[DFT (LDA)] TaVSn2S6TeSe in P3m1, +2.4% isotropic strain within the (0001) plane: theoretical band gap = 0.0 eV